Calculated properties

compound	symmetry	case	theory	remark	result
Pt2Ni9Ge	I4/mmm	ordered I4/mmm structure with 67% unlike-atom pairs	SevenNet-l3i5 (machine-learned potential)	-	polycrystalline shear modulus in the Voigt-Reuss-Hill approximation 69.61 GPa; Young's modulus (Voigt–Reuss–Hill average) 187.7 GPa; highest Γ-point phonon frequency of the simulation cell 273.2 cm⁻¹; total-energy difference E − E(ordered P4/mmm) 9.778 meV atom⁻¹; VRH Poisson's ratio 0.348; longitudinal wave velocity of the polycrystalline aggregate 5.083 km s⁻¹
Zr3TaC4	Pm-3m	-	PET-MAD-S 1.6 (machine-learned potential)	-	polycrystalline shear modulus in the Voigt-Reuss-Hill approximation 157.1 GPa; Young's modulus (Voigt–Reuss–Hill average) 380.1 GPa; stiffness matrix element C11 495.7 GPa; stiffness matrix element C12 79.64 GPa; stiffness matrix element C44 130.0 GPa; VRH Poisson's ratio 0.210
BaLaFeSnO6	Pc	constrained to the SrLaFeSnO6 lattice	r2SCAN	-	polycrystalline shear modulus in the Voigt-Reuss-Hill approximation 80.67 GPa; Young's modulus (Voigt–Reuss–Hill average) 211.8 GPa; maximum local spin moment 4.032 Bohr magnetons; VRH Poisson's ratio 0.313; longitudinal wave velocity of the polycrystalline aggregate 6.457 km s⁻¹; speed of sound (shear waves, polycrystal) 3.371 km s⁻¹
V8Ni	I4/mmm	-	MEAM (force field)	-	polycrystalline shear modulus in the Voigt-Reuss-Hill approximation 63.80 GPa; Young's modulus (Voigt–Reuss–Hill average) 170.1 GPa; stiffness matrix element C11 241.0 GPa; stiffness matrix element C12 145.7 GPa; stiffness matrix element C13 125.8 GPa; stiffness matrix element C33 253.3 GPa
In2Al3P5	R3m	-	PET-OMat-S (machine-learned potential)	-	polycrystalline shear modulus in the Voigt-Reuss-Hill approximation 38.60 GPa; Young's modulus (Voigt–Reuss–Hill average) 98.24 GPa; stiffness matrix element C11 129.1 GPa; stiffness matrix element C12 46.08 GPa; stiffness matrix element C13 38.32 GPa; stiffness matrix element C33 144.4 GPa
PtPdSi	F-43m	-	PET-OMAD-S (machine-learned potential)	-	polycrystalline shear modulus in the Voigt-Reuss-Hill approximation 40.63 GPa; Young's modulus (Voigt–Reuss–Hill average) 114.0 GPa; total energy with respect to the Pnma structure 35.45 meV atom⁻¹; VRH Poisson's ratio 0.403; longitudinal wave velocity of the polycrystalline aggregate 4.553 km s⁻¹; speed of sound (shear waves, polycrystal) 1.833 km s⁻¹
HgZn5S4Te2	R3	-	PET-OMat-S (machine-learned potential)	-	polycrystalline shear modulus in the Voigt-Reuss-Hill approximation 23.99 GPa; Young's modulus (Voigt–Reuss–Hill average) 62.80 GPa; stiffness matrix element C11 90.05 GPa; stiffness matrix element C12 41.82 GPa; stiffness matrix element C13 31.39 GPa; stiffness matrix element C33 104.0 GPa
MgLi2SiS4	Aem2	-	PET-MAD-S 1.6 (machine-learned potential)	-	polycrystalline shear modulus in the Voigt-Reuss-Hill approximation 16.38 GPa; Young's modulus (Voigt–Reuss–Hill average) 42.65 GPa; highest Γ-point phonon frequency of the simulation cell 607.6 cm⁻¹; total-energy difference E − E(ordered I-42m) 149.5 meV atom⁻¹; VRH Poisson's ratio 0.301; longitudinal wave velocity of the polycrystalline aggregate 5.416 km s⁻¹
Ir3Pd2	I4/mmm	-	PET-OMat-S (machine-learned potential)	-	polycrystalline shear modulus in the Voigt-Reuss-Hill approximation 123.7 GPa; Young's modulus (Voigt–Reuss–Hill average) 319.7 GPa; stiffness matrix element C11 441.9 GPa; stiffness matrix element C12 149.4 GPa; stiffness matrix element C13 194.2 GPa; stiffness matrix element C33 350.5 GPa
Ba4Zr3O10	I4/mmm	-	MACE-MPA-0 (machine-learned potential)	-	polycrystalline shear modulus in the Voigt-Reuss-Hill approximation 67.45 GPa; Young's modulus (Voigt–Reuss–Hill average) 171.8 GPa; stiffness matrix element C11 240.4 GPa; stiffness matrix element C12 67.77 GPa; stiffness matrix element C13 73.00 GPa; stiffness matrix element C33 229.2 GPa
LiCu3	Pm-3m	constrained to the AuCu3 lattice	SevenNet-l3i5 (machine-learned potential)	-	polycrystalline shear modulus in the Voigt-Reuss-Hill approximation 24.52 GPa; Young's modulus (Voigt–Reuss–Hill average) 63.87 GPa; stiffness matrix element C11 73.15 GPa; stiffness matrix element C12 44.09 GPa; stiffness matrix element C44 34.83 GPa; VRH Poisson's ratio 0.302
Ac2CrAlO6	P4/mmm	-	HSE06	not the ground state	polycrystalline shear modulus in the Voigt-Reuss-Hill approximation 130.4 GPa; Young's modulus (Voigt–Reuss–Hill average) 321.7 GPa; stiffness matrix element C11 382.5 GPa; stiffness matrix element C12 102.2 GPa; stiffness matrix element C13 119.1 GPa; stiffness matrix element C33 364.8 GPa
ScB6As7	R3	constrained to the AlB6As7 lattice	PBEsol	-	polycrystalline shear modulus in the Voigt-Reuss-Hill approximation 34.55 GPa; Young's modulus (Voigt–Reuss–Hill average) 95.11 GPa; stiffness matrix element C11 165.2 GPa; stiffness matrix element C12 97.71 GPa; stiffness matrix element C13 98.91 GPa
ZrHf2S	Cmcm	-	PET-OMat-S (machine-learned potential)	-	polycrystalline shear modulus in the Voigt-Reuss-Hill approximation 41.35 GPa; Young's modulus (Voigt–Reuss–Hill average) 111.1 GPa; VRH Poisson's ratio 0.344; longitudinal wave velocity of the polycrystalline aggregate 4.087 km s⁻¹; speed of sound (shear waves, polycrystal) 1.994 km s⁻¹; θ_D from elastic constants 249.2 K
CdSnMg2Te4	I-4	-	PET-MAD-S 1.6 (machine-learned potential)	-	polycrystalline shear modulus in the Voigt-Reuss-Hill approximation 3.78 GPa; Young's modulus (Voigt–Reuss–Hill average) 10.94 GPa; stiffness matrix element C11 42.03 GPa; stiffness matrix element C12 30.12 GPa; stiffness matrix element C13 30.16 GPa; stiffness matrix element C33 40.44 GPa
ZnNi5	P6/mmm	-	PET-OMat-S (machine-learned potential)	-	polycrystalline shear modulus in the Voigt-Reuss-Hill approximation 66.97 GPa; Young's modulus (Voigt–Reuss–Hill average) 175.8 GPa; total energy with respect to the Cmmm structure 229.7 meV atom⁻¹; VRH Poisson's ratio 0.313; longitudinal wave velocity of the polycrystalline aggregate 5.528 km s⁻¹; speed of sound (shear waves, polycrystal) 2.885 km s⁻¹